Within rev-vdW-DF2, the reaction Ti(N(CH3)2)2(NH2)(Cp)* + H* → Ti(N(CH3)2)(NH2)(Cp)* + HN(CH3)2* on N/Ti-terminated TiN(100) is found to have a Ti-N separation at the saddle point for the dissociating bond of 2.74 Å, a d<sub>TS</sub>(N-H), forming bond of 1.38 Å, a magnitude of the TS imaginary frequency with the slab atoms held fixed of 1109 cm^-1, a net adsorbate charge at the transition state from Bader analysis of -0.32 e and a zero-point energy correction to the forward activation energy of 0.02 eV.